Computed values

3C-CSi in F-43m, O replacing C (O_C), q = +2, n_def = 1 × 10²⁰ cm⁻³, no scattering by free carriers by HSE06 (partly with r2SCAN force constants) + T-matrix and Boltzmann transport (remark: the same calculation in r2SCAN missed its lab check on dopants that give free carriers; the defect's scattering is probably a little low) => average phonon-defect relaxation rate 1/τ at 2 THz, force-constant change only 0.14 ns⁻¹, average phonon-defect relaxation rate 1/τ at 3 THz, force-constant change only 0.96 ns⁻¹, average phonon-defect relaxation rate 1/τ at 4 THz, force-constant change only 4.9 ns⁻¹, average phonon-defect relaxation rate 1/τ at 6 THz, force-constant change only 210 ns⁻¹, average phonon-defect relaxation rate 1/τ at 8 THz, force-constant change only 68 ns⁻¹, average phonon-defect relaxation rate 1/τ at 12 THz, force-constant change only 93 ns⁻¹
β-Ga2O3, B replacing Ga (B_Ga), Ga(tet) site, q = 0, off-center B, N_def = 1e20 cm⁻³ by PBEsol (partly with r2SCAN force constants) + T-matrix and Boltzmann transport (remark: the same calculation in r2SCAN missed its lab check) => average phonon-defect relaxation rate 1/τ at 1.5 THz, force-constant change only 2.2 ns⁻¹, average phonon-defect relaxation rate 1/τ at 2 THz, force-constant change only 8.8 ns⁻¹, average phonon-defect relaxation rate 1/τ at 3 THz, force-constant change only 53 ns⁻¹, average phonon-defect relaxation rate 1/τ at 4 THz, force-constant change only 61 ns⁻¹, average phonon-defect relaxation rate 1/τ at 6 THz, force-constant change only 89 ns⁻¹
diamond (C), O substitutional (O_C), defect charge -1, spin moment 1 μB, 1×10²⁰ defects per cm³, phonon-electron scattering not included by PBEsol (partly with r2SCAN force constants) + T-matrix and Boltzmann transport (remark: the same calculation in r2SCAN missed its lab check on dopants that give free carriers; leaves out scattering by the defect's spin or reorientation; rough, as its spin state depends on the k-points) => average phonon-defect relaxation rate 1/τ at 4 THz, force-constant change only 0.57 ns⁻¹, average phonon-defect relaxation rate 1/τ at 6 THz, force-constant change only 3.8 ns⁻¹, average phonon-defect relaxation rate 1/τ at 8 THz, force-constant change only 23 ns⁻¹, average phonon-defect relaxation rate 1/τ at 12 THz, force-constant change only 180 ns⁻¹, average phonon-defect relaxation rate 1/τ at 16 THz, force-constant change only 140 ns⁻¹, average phonon-defect relaxation rate 1/τ at 24 THz, force-constant change only 110 ns⁻¹